Relaxed structures from a DFT study of the aqueous cleavage of the Si-N bond of SiF3-NHSi(OH)3 (a cluster model of silicon nitride) by water; 3 further explicit waters

They can include metastable forms and fragments. Learned potentials proposed many of the starting structures.

The reactants' complex (3 F, 12 H, 1 N, 7 O and 2 Si atoms, singlet), relaxed in B3LYP-D4 in a continuum of water:
25
pbc="F F F"
O 2.461 0.839 0.406
Si 1.258 0.121 -0.419
O -0.154 0.963 -0.404
O 1.798 -0.03 -1.941
N 0.846 -1.416 0.286
Si -0.645 -1.961 0.794
F -1.313 -1.086 1.948
F -1.762 -2.005 -0.342
F -0.536 -3.442 1.367
O 1.676 1.365 2.931
O -0.019 -1.037 -3.636
O -1.93 0.569 -2.495
O -0.855 2.057 1.96
H 2.276 1.018 1.368
H -0.457 1.403 0.433
H 1.181 -0.448 -2.604
H 1.616 -2.082 0.393
H -2.719 0.107 -2.174
H 1.623 0.574 3.489
H -0.803 -0.537 -3.293
H 0.742 1.606 2.737
H -1.63 1.632 2.362
H -1.395 0.752 -1.689
H -1.049 3.009 1.975
H -0.212 -1.969 -3.454

The products' complex (3 F, 12 H, 1 N, 7 O and 2 Si atoms, singlet), relaxed in B3LYP-D4 in a continuum of water:
25
pbc="F F F"
O 0.664 -2.22 0.049
Si 1.416 -1.457 1.239
O 2.697 -2.36 1.661
O 0.568 -1.029 2.537
N 2.065 0.103 0.526
Si -1.867 -0.018 -1.995
F -3.366 -0.53 -2.412
F -1.538 0.323 -3.634
F -2.212 -0.39 -0.37
O 0.122 2.126 0.428
O -1.659 1.588 -1.569
O -1.448 0.581 2.089
O -0.613 -1.13 -1.941
H 0.144 -1.773 -0.685
H 3.122 -2.235 2.523
H -0.241 -0.434 2.426
H 2.809 0.511 1.109
H -0.511 2.019 -0.325
H 0.414 3.05 0.41
H -0.113 -1.221 -2.766
H -1.465 2.167 -2.321
H -0.923 1.316 1.699
H -1.87 0.187 1.298
H 1.332 0.857 0.435
H 2.474 -0.029 -0.409

An intermediate (3 F, 12 H, 1 N, 7 O and 2 Si atoms, singlet), relaxed in B3LYP-D4 in a continuum of water:
25
pbc="F F F"
O 1.079 -1.075 1.003
Si -0.07 -0.342 1.932
O -0.691 -1.516 2.902
O 0.758 0.799 2.782
N -1.428 0.262 1.098
Si -1.581 1.458 -0.137
F -1.916 3.023 0.237
F -3.251 1.156 -0.315
F 0.096 1.834 -0.025
O 0.132 -2.49 -1.158
O -1.33 1.13 -1.784
O 0.624 -0.377 -2.491
O 2.343 0.626 -0.809
H 1.683 -0.512 0.469
H -0.08 -2.019 3.461
H 0.24 1.48 3.237
H -2.296 -0.229 1.309
H 0.478 -2.145 -0.299
H 0.683 -3.259 -1.376
H -2.139 0.888 -2.26
H 1.775 1.378 -0.544
H 1.406 -0.002 -1.971
H -0.166 0.241 -2.26
H 0.418 -1.284 -2.036
H 3.234 0.976 -0.964

An intermediate (3 F, 12 H, 1 N, 7 O and 2 Si atoms, singlet), relaxed in B3LYP-D4 in a continuum of water:
25
pbc="F F F"
O 1.014 2.349 2.395
Si 0.577 1.217 1.308
O -0.389 1.762 0.123
O 1.948 0.521 0.848
N -0.505 0.029 2.122
Si -1.22 -1.576 1.15
F 0.286 -2.177 1.279
F -1.779 -2.969 0.438
F -2.184 -1.775 2.446
O 0.385 1.862 -2.367
O -1.695 -0.651 -0.125
O -0.24 -0.816 -2.5
O 2.18 -1.058 -1.235
H 0.352 2.95 2.767
H -1.476 0.307 -0.106
H 2.009 -0.104 0.062
H -1.325 0.533 2.487
H 2.326 -1.978 -0.966
H -0.066 1.892 -0.825
H -0.17 2.425 -2.928
H -0.895 -0.912 -1.775
H 0.137 0.935 -2.595
H -0.555 -1.367 -3.233
H 1.329 -1.065 -1.736
H -0.044 -0.334 2.965

An intermediate (3 F, 12 H, 1 N, 7 O and 2 Si atoms, singlet), relaxed in B3LYP-D4 in a continuum of water:
25
pbc="F F F"
O 1.526 1.959 2.144
Si 2.047 0.905 1.002
O 3.671 0.742 1.155
O 1.672 1.636 -0.441
N 1.414 -0.673 1.132
Si -0.232 -1.16 1.218
F -0.961 -1.502 2.644
F 0.133 -2.793 1
F -0.751 0.455 1.348
O -1.533 -3.383 -1.616
O -1.254 -1.272 -0.174
O -0.807 2.777 -0.96
O -2.403 0.645 -1.292
H 0.563 2.003 2.26
H 4.239 1.496 0.938
H 1.863 1.135 -1.25
H 2.094 -1.428 1.05
H -1.788 -3.156 -2.526
H 0.094 2.422 -0.78
H -0.713 -3.895 -1.706
H -1.333 -2.119 -0.737
H -3.248 0.852 -0.862
H -0.707 3.34 -1.743
H -1.747 -0.45 -0.614
H -1.84 1.465 -1.19
